Simulation summary

We ran r2SCAN+rVV10 on cubic Pd3Sn(100) on tetragonal InGaSb2(001) [zincblende (100)] (remark: this method failed a lab check: work of separation) and found that its work of separation W_sep is 2.36 J/m^2.

When InSe(0001) (P-6m2) covered by trigonal SrZn2P2(0001) is calculated with r2SCAN+rVV10 with HSE06 band edges, the valence band offset of SrZn2P2 with respect to InSe is 1.18 eV and the conduction band offset of SrZn2P2 with respect to InSe is 1.52 eV.

We ran HSE06 + SOC on In0.25Al0.125Ga0.625As/Al0.1875Ga0.8125As0.75P0.25 on GaAs(001) and found that its conduction band offset of Al0.1875Ga0.8125As0.75P0.25 with respect to In0.25Al0.125Ga0.625As is 0.361 eV, its valence band offset of In0.25Al0.125Ga0.625As with respect to Al0.1875Ga0.8125As0.75P0.25 is 0.215 eV, its calculated energy gap of In0.25Al0.125Ga0.625As is 1.16 eV and its calculated energy gap of Al0.1875Ga0.8125As0.75P0.25 is 1.73 eV.

We ran r2SCAN+rVV10 on cubic TiN(100) on rhombohedral Sr2NI(10-14) (remark: this method failed a lab check: work of separation) and found that its work of separation W_sep is 0.750 J/m^2.

We ran r2SCAN+rVV10 on cubic HfMo2(110) on cubic ScPtSb(110) and found that its shortest distance across the interface is 2.63 Å and its interface dipole potential is -0.122 eV.

We ran r2SCAN+rVV10 with HSE06 band edges on cubic InP(110) covered by rhombohedral RbHoSe2(10-14) (remark: 4f levels left out) and found that its valence band offset of RbHoSe2 with respect to InP is -0.146 eV and its conduction band offset of RbHoSe2 with respect to InP is 1.04 eV.

When TiBa2S4 (space group Pnma, No. 62) is calculated with r²SCAN, the volumetric mass density is 3.83 g/cm³, the ΔE vs. competing phases is -15 meV/atom and the E_coh per atom is 5.05 eV atom⁻¹.

When tetragonal CuInSe2(110) covered by cubic CsCl(110) is calculated with r2SCAN+rVV10 with HSE06 band edges, the valence band offset of CsCl with respect to CuInSe2 is -3.30 eV and the conduction band offset of CsCl with respect to CuInSe2 is 2.55 eV.